Simulation summary

An In atom (bonded to 6 O; 2.66 Å from the defect) at interstitial H (charge +1; as a hydroxyl; nearest metals Zn at 2.4 Å, In at 2.6 Å, In at 2.7 Å, In at 2.8 Å and In at 2.8 Å) in a-InGaZnO₄ obtained at a quenching rate of 3 K ps⁻¹ was studied in r²SCAN (remark: not checked against measurements; a learned potential made the glass; without the cell's charged background, about 0.2 eV higher per unit of positive charge; with the core hole its sign may differ), where its initial-state In 1s core-level binding energy shift relative to the In average in the defect-free film equals 0.22 eV and its initial-state In 1s core-level binding energy shift relative to the same atom in the defect-free structure equals 0.18 eV.